Relaxed structures from a DFT study of atomic O adsorbed on Si-terminated tetragonal MoSi2(112) precovered with 12.1 O per nm²

They can include metastable forms and reference structures, such as a clean host or a free molecule. Learned potentials proposed many of the starting structures, and made any amorphous part.

A slab (Mo24O16Si60), relaxed in rev-vdW-DF2 with the first 48 atoms held:
100
Lattice="12.8556 0 0 -3.222 9.6417 0 0 0 22.5" pbc="T T F"
Si 3.178 3.18 6
Si 9.606 3.18 6
Si -0.039 6.394 6
Si 6.389 6.394 6
Si 3.172 9.608 6
Si 9.6 9.608 6
Si 5.609 2.397 6.673
Si 12.036 2.397 6.673
Si 2.392 5.611 6.673
Si 8.82 5.611 6.673
Si -0.825 8.825 6.673
Si 5.603 8.825 6.673
Mo 1.581 1.583 7.321
Mo 8.009 1.583 7.321
Mo 4.793 4.797 7.321
Mo 11.22 4.797 7.321
Mo 1.576 8.011 7.321
Mo 8.004 8.011 7.321
Si 3.982 0.769 7.968
Si 10.41 0.769 7.968
Si 0.765 3.983 7.968
Si 7.193 3.983 7.968
Si 3.977 7.197 7.968
Si 10.404 7.197 7.968
Si 3.196 3.199 8.641
Si 9.624 3.199 8.641
Si -0.02 6.413 8.641
Si 6.407 6.413 8.641
Si 3.191 9.627 8.641
Si 9.619 9.627 8.641
Mo 5.597 2.385 9.289
Mo 12.024 2.385 9.289
Mo 2.38 5.599 9.289
Mo 8.808 5.599 9.289
Mo -0.836 8.813 9.289
Mo 5.591 8.813 9.289
Si 1.57 1.571 9.937
Si 7.997 1.571 9.937
Si 4.781 4.785 9.937
Si 11.209 4.785 9.937
Si 1.564 7.999 9.937
Si 7.992 7.999 9.937
Si 4 0.787 10.609
Si 10.428 0.787 10.609
Si 0.784 4.001 10.609
Si 7.212 4.001 10.609
Si 3.995 7.215 10.609
Si 10.423 7.215 10.609
Mo 3.193 3.212 11.202
Mo 9.6 3.177 11.231
Mo -0.029 6.403 11.205
Mo 6.406 6.403 11.206
Mo 3.185 9.621 11.208
Mo 9.633 9.62 11.189
Si 5.527 2.378 11.991
Si 11.966 2.398 11.976
Si 5.606 8.778 12.032
Si 2.365 5.624 12.063
Si 8.759 5.564 12.068
Si -0.856 8.746 12.084
Si 1.619 1.708 12.422
Si 8.136 8.009 12.419
Si -1.549 4.864 12.507
Si 4.852 4.913 12.479
Si 1.589 8.081 12.47
Si 8.128 1.582 12.606
Mo 10.479 0.724 13.151
Mo 7.16 3.938 13.173
Mo 0.835 3.968 13.175
Mo 3.928 7.293 13.233
Mo 3.958 0.748 13.25
Mo 10.378 7.162 13.257
Si 6.352 0.158 13.719
O 12.361 0.806 14.326
Si 10.038 2.651 14.545
O 8.975 3.926 14.712
Si 5.408 3.372 14.802
Si 9.169 8.803 14.801
O 2.94 0.191 14.858
Si -0.056 2.339 14.87
O 3.929 2.566 14.874
Si 2.009 5.483 14.903
O 2.819 6.857 14.913
O 5.613 7.024 14.883
O 0.326 5.357 14.965
Si 6.511 5.594 15.033
Si 9.331 5.616 15.06
O 7.494 8.858 15.118
Si 2.326 3.102 15.163
Si -1.068 6.235 15.252
Si -1.271 8.614 15.262
Si 5.844 8.652 15.393
O 11.356 2.898 15.524
O 7.905 5.994 15.844
O 1.207 2.162 15.96
O 5.512 4.565 15.954
O 2.579 4.47 16.078
O 10.604 5.469 16.13
O -0.443 7.492 16.146
O -2.673 8.981 16.11
